DFT results

We ran our DFT code (r2SCAN) on SnS containing 10^16.3 Na atoms/cm³, grown at 400 °C and anion richness 1 (0 = anion-poor, 1 = anion-rich) (remark: an upper limit) and found that its compensating charge density (log10 of the value in cm⁻³) is 12.

When germanium (dopant: gallium, concentration: 10^17.5 atoms/cm³, growth temperature: 600 °C) is calculated with VASP (PBEsol) (remark: an upper limit), the compensating charge density (log10 of the value in cm⁻³) is 12.

When WS<sub>2</sub> containing 10^20.55 Nb atoms/cm³, grown at 1100 °C and anion richness 0.88 (0 = anion-poor, 1 = anion-rich) is calculated with HSE06 defect energies with mass action (remark: an upper limit), the compensating charge density (log10 of the value in cm⁻³) is 12.

When GaAs containing 10^17 Be atoms/cm³, grown at 750 °C and anion richness 0 (0 = anion-poor, 1 = anion-rich) is calculated with our DFT code (r2SCAN) (remark: an upper limit), the compensating charge density (log10 of the value in cm⁻³) is 12.

We ran our DFT code (r2SCAN) on Si, doped with 10^19 cm⁻³ Ga, grown at 700 °C (remark: an upper limit) and found that its compensating charge density (log10 of the value in cm⁻³) is 12.

When P- and S-doped ZnTe (N_P = 10^17.5 cm⁻³, N_S = 10^17.5 cm⁻³, T<sub>growth</sub> = 700 °C, anion share = 0.5) is calculated with VASP (PBEsol) (remark: an upper limit), the compensating charge density (log10 of the value in cm⁻³) is 12.

We ran HSE (33% exact exchange) defect energies in mass action on GaAs, doped with 10^16.62 cm⁻³ Mg, grown at 600 °C with anion share 0.25 (remark: an upper limit) and found that its compensating charge density (log10 of the value in cm⁻³) is 12.

We ran VASP (PBEsol with hybrid band edges) on WSe<sub>2</sub> containing 10^17.4 Nb atoms/cm³, grown at 650 °C and anion richness 0.3 (0 = anion-poor, 1 = anion-rich) (remark: an upper limit) and found that its compensating charge density (log10 of the value in cm⁻³) is 12.

When Si with 5% Ge, doped with 10^16.1 cm⁻³ Al, grown at 700 °C is calculated with VASP (PBEsol) (remark: an upper limit), the compensating charge density (log10 of the value in cm⁻³) is 12.

When Cu<sub>2</sub>O containing 10^15 Li atoms/cm³, grown at 1100 °C and anion richness 1 (0 = anion-poor, 1 = anion-rich) is calculated with HSE06 defect energies in mass-action equilibrium, the compensating charge density (log10 of the value in cm⁻³) is 15.61.

When SnO grown in a hydrogen ambient (10^0 bar, 300 °C, anion share 1) with Tl at a doping level of 10^18.75 cm⁻³ is calculated with VASP (PBEsol) (remark: hydrogen from H2 or its compound with the anion, whichever gives it the lower chemical potential; an upper limit), the compensating charge density (log10 of the value in cm⁻³) is 12.

When ZnTe containing 10^16.5 P atoms/cm³, grown at 700 °C and anion richness 0.6 (0 = anion-poor, 1 = anion-rich) is calculated with VASP (PBEsol with hybrid band edges) (remark: an upper limit), the compensating charge density (log10 of the value in cm⁻³) is 12.

When zinc-doped GaP with a dopant concentration of 10^17 cm⁻³, annealed at 475 °C after growth at 500 °C, an anion share of 0.7 and a hydrogen partial pressure of 10^−1 bar is calculated with our DFT code (r2SCAN) (remark: an upper limit), the compensating charge density (log10 of the value in cm⁻³) is 12.